crystal & symmetry & system & method & remark & result \\
\hline
germanium & Fd-3m & In on Ge's site at the Lomer edge dislocation, Burgers vector 1/2⟨110⟩, line along ⟨110⟩, glide plane (001), core structure: 5/7 ring, one defect per 16.1 Å of line & r2SCAN meta-GGA & the crystal between the cell's cores is strongly sheared & distance between indium and its closest atom in the bulk, charge -1 2.56 Å; q_Löwdin(In), bulk, defect charge -1 0.05 e \\
gallium mononitride & P63mc & In on Ga's site at the perfect basal screw dislocation, Burgers vector 1/3⟨11-20⟩, line along ⟨11-20⟩, core structure: shuffle set, in the middle of a six-membered ring, one defect per 12.7 Å of line & r2SCAN meta-GGA & - & distance between indium and its closest atom in the bulk, charge 0 2.11 Å; q_Löwdin(In), bulk, defect charge 0 0.99 e; relaxation volume Ω_rel in the bulk for charge state 0 7.5 Å^3 \\
gallium monophosphide & F-43m & In on Ga's site at the perfect screw dislocation, Burgers vector 1/2⟨110⟩, line along ⟨110⟩, core structure: glide set, reconstructed with a double period, one defect per 15.4 Å of line & r2SCAN meta-GGA & - & distance between In and its closest neighboring atom at the core, charge 0 2.52 Å; Löwdin charge on In at the dislocation core in charge state 0 0.34 e; distance of the lowest-energy site from the dislocation core centre, charge state 0 2.6 Å; excess Voronoi cell volume in the defect-free core at its preferred segregation site (charge state 0) 6.1 % \\
an extra In atom in densified amorphous SiO2 & - & charge +3, mean over cells' lowest sites & r2SCAN meta-GGA & this method missed its lab check; the glass is a bond-switching model & separation of the indium atom from its closest neighbor 2.04 Å \\